| Crystal | Space group | Case | Functional | Remark | Result |
|---|---|---|---|---|---|
| diamond cubic Si | Fd-3m | vacancy–C complex (VSi–CSi), charge +1, spin 1/2, about C3v symmetry, nucleus: Si with 4 Si at 2.35 to 2.36 Å, 5.55 Å from the atom with the most spin, mean of 3 alike | PBEsol on HSE06 geometries | sensitive to the k-mesh | net spin on the atom (in its Voronoi cell) 0.012 electrons |
| quartz (SiO2) | P3221 | O–Ge complex (O(i)–Ge(Si)), charge +1, spin 1/2, about C1 symmetry, nucleus: Si with 4 O at 1.57 to 1.76 Å, 2.47 Å from the atom with the most spin | PBEsol on HSE06 geometries | - | net spin on the atom (in its Voronoi cell) -0.001 electrons |
| 4H-SiC | - | C–P complex (C(i)–P(Si)), 4H polytype, charge 0, spin 1/2, on the hexagonal site of Si, about Cs symmetry, nucleus: C with 1 C at 1.40 Å, 1 P at 1.67 Å and 2 Si at 1.99 to 2.21 Å, part of the defect and with the most spin | r2SCAN on HSE06 geometries | - | net spin on the atom (in its Voronoi cell) 0.483 electrons |
| monoclinic HfO2 | - | N–N complex (NO–NO), charge +2, spin 1, on the O site with 3 Hf at a mean 2.08 Å and the O site with 3 Hf at a mean 2.08 Å, about C1 symmetry, nucleus: Hf with 5 O at 2.01 to 2.16 Å and 2 N at 2.22 to 2.35 Å, 2.22 Å from the atom with the most spin | PBEsol on HSE06 geometries | - | net spin on the atom (in its Voronoi cell) 0.090 electrons |
| β-Si3N4 | - | H–C complex (H(i)–C(Si)), charge 0, spin 1/2, about Cs symmetry, nucleus: Si with 4 N at 1.72 to 1.80 Å, 2.93 Å from the atom with the most spin, mean of 2 alike | PBEsol on HSE06 geometries | this charge is never the stable one | net spin on the atom (in its Voronoi cell) 0.026 electrons |
| rutile TiO2 | P42/mnm | Cu on Ti's site, charge 0, spin 3/2, about C1 symmetry, nucleus: Ti with 6 O at 1.81 to 2.14 Å, 3.06 Å from the atom with the most spin | DD-PBE0 on HSE06 geometries | a lower, rearranged state exists | net spin on the atom (in its Voronoi cell) -0.018 electrons |
| sinoite (Si2N2O) | - | Sn incorporated on the Si sublattice (SnSi), charge -1, spin 1/2, about C1 symmetry, nucleus: Si with 1 O at 1.61 Å and 3 N at 1.66 to 1.75 Å, 3.07 Å from the atom with the most spin | PBEsol on HSE06 geometries | this charge is never the stable one | net spin on the atom (in its Voronoi cell) 0.011 electrons |
| cubic GaP | - | Ga self-interstitial (Ga(i)), charge 0, spin 1/2, about Cs symmetry, nucleus: P with 4 Ga at 2.35 to 2.36 Å, 5.31 Å from the atom with the most spin, mean of 2 alike | PBEsol on HSE06 geometries | this charge is never the stable one; the state is in doubt | net spin on the atom (in its Voronoi cell) 0.011 electrons |
| zinc-blende SiGe | F-43m | interstitial Cu, an ordered alloy, charge 0, spin 1/2, about Td symmetry, nucleus: Si with 4 Ge at 2.40 Å, 4.61 Å from the atom with the most spin, mean of 12 alike | DFT-HSE06 | probably depends on the cell's size | net spin on the atom (in its Voronoi cell) 0.013 electrons; net p spin on the atom (in its PAW sphere) 0.003 electrons |
| rutile SnO2 | P42/mnm | Fe incorporated on the Sn sublattice (FeSn), charge +1, spin 3/2, about D2h symmetry, nucleus: Sn with 6 O at 2.06 to 2.08 Å, 5.74 Å from the atom with the most spin, mean of 8 alike | r2SCAN on HSE06 geometries | the ground state is unsure | net spin on the atom (in its Voronoi cell) 0.000 electrons |
| monoclinic ZrO2 | P21/c | vacancy–Cl complex (VO–ClO), charge -2, spin 1/2, on the O site with 4 Zr at a mean 2.21 Å and the O site with 3 Zr at a mean 2.09 Å, about C1 symmetry, nucleus: Zr with 5 O at 2.13 to 2.45 Å and 1 Cl at 2.41 Å, 3.19 Å from the atom with the most spin | DD-PBE0 on HSE06 geometries | - | net spin on the atom (in its Voronoi cell) 0.205 electrons |
| β-Ga2O3 | - | vacancy–F complex (VGa–FO), charge 0, spin 1, on the Ga site with 4 O at a mean 1.84 Å and the O site with 3 Ga at a mean 1.91 Å, about C1 symmetry, nucleus: F with 2 Ga at 1.95 to 1.97 Å, part of the defect, 6.33 Å from the atom with the most spin | PBEsol on HSE06 geometries | - | net spin on the atom (in its Voronoi cell) 0.001 electrons |